Calculated properties

With HSE06, we obtain for a nanosheet of SiC (P-6m2) (thickness 1 layer) a theoretical direct gap Eg,dir of 3.416 eV. Experiment gives bulk SiC (3C, F-43m) a smallest direct gap of 6.0 eV (298 K).